Calculated properties

NpSbSe (P4/nmm), As incorporated on the Se sublattice, 1/8 substitution; GGA-PBEsol; density of electronic states g(E) within roughly 0.4 eV on either side of the Fermi level 2.000 states/eV per atom; DOS spin polarization near EF 88.92 %; total magnetization of the cell 29.69 μB; largest on-site spin moment 3.502 μB
TaNbVO6 (Cm); HSE; calculated Eg 2.18 eV